At the r²SCAN level, interstitial hydrogen in amorphous InGaZnO₄ quenched at 3 K/ps (Ga–H–Zn bridge in charge state -1, Ga–H 1.64 Å, H–Zn 1.84 Å, min. H···O separation 2.45 Å) (remark: a learned potential made the glass; this method's wavenumbers just missed their lab check) shows a wavenumber of the stiffest harmonic H mode of 1643 cm^-1 and a H Bader charge of -0.48 e. According to r²SCAN, an O vacancy filled by one H in amorphous In-Ga-Zn oxide, In:Ga:Zn atomic ratio 1:3:6 (two H–Zn bonds (1.66 Å, 1.68 Å), first O neighbour of H at 2.78 Å, defect in the +1 charge state) (remark: a learned potential made the glass; this method's wavenumbers just missed their lab check) has a wavenumber of the stiffest harmonic H mode of 1469 cm^-1 and a H Bader charge of -0.41 e.